Calculated properties

Calculations on gaseous B(vinyl)Cl2 (name: dichloro(vinyl)borane) with G0W0@ωB97X-D3(BJ)//ωB97X-D3(BJ) (remark: not checked against measurements) yield a vertical ionization energy from occupied level 12 (counted from the HOMO, degenerate levels as one) of 24.8 eV, a vertical ionization energy from occupied level 13 (counted from the HOMO, degenerate levels as one) of 25.4 eV and a vertical ionization energy from occupied level 14 (counted from the HOMO, degenerate levels as one) of 26.4 eV.

With G0W0@ωB97X-D3(BJ)//ωB97X-D3(BJ), we obtain for gaseous GeMe3(tBu) (name: (tert-butyl)trimethylgermane) (remark: not checked against measurements) a vertical ionization energy from occupied level 12 (counted from the HOMO, degenerate levels as one) of 22.0 eV, a vertical ionization energy from occupied level 13 (counted from the HOMO, degenerate levels as one) of 22.7 eV and a vertical ionization energy from occupied level 14 (counted from the HOMO, degenerate levels as one) of 25.1 eV.